Computed values

| Crystal | Space group | System | Functional | Remark | Result |
|---|---|---|---|---|---|
| Heusler MnCo2Si | Fm-3m | Ru substituting for Co, 1 in 16 | DFT (r2SCAN) | - | N(E) within ~0.4 eV of EF 0.336 states/eV per atom; spin polarization P close to the Fermi level 85.48 %; M_tot per cell 39 μB; maximum spin magnetic moment on a single atom 3.205 μB |
| TiPd2Zn | I4/mmm | Zr(Ti) defect, substituted fraction x = 1/8 | optPBE-vdW | doubtful: the average over energy may be far from the value at the Fermi level itself, and can even change the other way | N(E) within ~0.4 eV of EF 0.779 states/eV per atom |
| Ir7SbSi10 | P1 | distant dopant pair | hybrid DFT (HSE06) | doubtful: the cells may differ in a second way, such as a distortion that only some of them made, so their differences needn't come from the stated change | N(E) within ~0.4 eV of EF 0.167 states/eV per atom |
| NbIr2Rh | P4/mmm | Zr(Nb) defect, substituted fraction x = 1/8 | hybrid DFT (HSE06) | - | N(E) within ~0.4 eV of EF 0.299 states/eV per atom |
| La4Ti2Zn2Bi3AsO4 | Fmm2 | - | HSEsol | - | N(E) within ~0.4 eV of EF 0.384 states/eV per atom |
| CaPtAs | I41md | - | DFT (PBEsol) | - | N(E) within ~0.4 eV of EF 0.407 states/eV per atom |
| Ta2Mo4C3 | C2/m | neutral Mo(i) defect, 27-atom supercell | DFT (r2SCAN) | - | N(E) within ~0.4 eV of EF 0.467 states/eV per atom |
| Pt3Ag5 | R-3m | Cu(Ag) defect (site 1 of 3), substituted fraction x = 1/20 | DFT (LDA) | - | N(E) within ~0.4 eV of EF 0.450 states/eV per atom |
| Ti5ZnAl2 | C2/m | Pb(Al) defect, substituted fraction x = 1/8 | DFT (PBEsol) | doubtful: it relaxed to a cell whose proportions differ from the given one's by over 8% | N(E) within ~0.4 eV of EF 1.007 states/eV per atom |
| NbCr | Pm-3m | - | r²SCAN-L | - | N(E) within ~0.4 eV of EF 1.085 states/eV per atom |
| ordered Hf0.2Ti0.8Te2 | P-3m1 | - | optB88-vdW | - | N(E) within ~0.4 eV of EF 0.504 states/eV per atom |
| Ti3GeN | Cmcm | neutral Ge(Ti) defect (15-fold site), 30-atom supercell | DFT (r2SCAN) | - | N(E) within ~0.4 eV of EF 0.542 states/eV per atom |
| WReTe4 | P-1 | - | rev-vdW-DF2 | - | N(E) within ~0.4 eV of EF 0.357 states/eV per atom |
| MgGa2 | I4/mmm | In(Mg) defect, substituted fraction x = 1/9 | r²SCAN-L | - | N(E) within ~0.4 eV of EF 0.395 states/eV per atom |
| Sc8SnSb5 | I-4 | neutral N interstitial, 28-atom cell | optPBE-vdW | - | N(E) within ~0.4 eV of EF 0.851 states/eV per atom |
| CaScB4 | P6/mmm | Lu(Sc) defect, substituted fraction x = 1/4 | WC | - | N(E) within ~0.4 eV of EF 0.256 states/eV per atom |
| AuSb2F12 | P-1 | neutral Cu(i) defect, 30-atom supercell | r²SCAN+D3(BJ) | doubtful | N(E) within ~0.4 eV of EF 0.099 states/eV per atom; spin polarization P close to the Fermi level -80.76 % |
| Zr2ScPt3Zn3 | Amm2 | - | DFT (r2SCAN) | - | N(E) within ~0.4 eV of EF 0.642 states/eV per atom; G_Hill 41.65 GPa; Hill-averaged Young's modulus 114.3 GPa; alloy formation enthalpy from the P-62m parent compounds ScPtZn and ZrPtZn 3.105 meV atom⁻¹; Poisson's ratio (Voigt–Reuss–Hill average) 0.372; polycrystalline longitudinal elastic wave velocity vl 4.358 km/s |
| In3Te4 | R-3m | Hf(In) defect (site 2 of 2), substituted fraction x = 1/12 | N12 | - | N(E) within ~0.4 eV of EF 0.289 states/eV per atom |
| Mg6Pd2Cu | P-3m1 | Au(Cu) defect, substituted fraction x = 1/4 | r²SCAN+rVV10 | - | N(E) within ~0.4 eV of EF 0.311 states/eV per atom |
| V12MnAl3 | Pmmm | neutral Va(Al) defect (site 1 of 2), 32-atom supercell | DFT (r2SCAN) | - | N(E) within ~0.4 eV of EF 1.133 states/eV per atom |
| LaRhSn5 | P4/mmm | - | r²SCAN+rVV10 | doubtful: the cell's symmetry or starting geometry may have kept it from a lower structure | N(E) within ~0.4 eV of EF 0.451 states/eV per atom |
| ordered InAs0.4Sb0.6 | C2/m | neutral Va(Sb) defect (site 1 of 2), 30-atom supercell | DFT (r2SCAN) | - | N(E) within ~0.4 eV of EF 0.414 states/eV per atom |
| Sc8CN3 | R-3m | Ta(Sc) defect (next to 3 N), substituted fraction x = 1/16 | mBEEF | - | N(E) within ~0.4 eV of EF 0.565 states/eV per atom |